Simulation summary

compound, system, functional, remark, stable charge with the Fermi level at the VBM of In0.5Ga0.5As [e], stable charge with the Fermi level at the CBM of In0.5Ga0.5As [e]
V_Ga-H complex near the interface of Al₂O₃ on As-terminated In₀.₅Ga₀.₅As(001), "5.4 Å deep in In₀.₅Ga₀.₅As, interface 1, top As-terminated In₀.₅Ga₀.₅As(001)/Al₂O₃ interface", DFT-r2SCAN, one site in one model; shallow levels aren't counted, -1, -2